ZnCd7Te8 (space group No. 216), V_Zn center, at the chemical potential limit most favorable to the defect / r2SCAN+rVV10 with HSE06 band edges (remark: further charges may be stable) / formation energy with Fermi level in mid gap 0.89 eV
C14H13N5O5 (space group No. 2), Cl_O center, Wyckoff position 2i (0.38, 0.73, 0.93) / r2SCAN+rVV10 with HSE06 band edges / transition level above valence band (+1/0) 0.89 eV / transition level below conduction band (+1/0) 1.68 eV / transition level above valence band (0/-1) 1.76 eV / transition level below conduction band (0/-1) 0.81 eV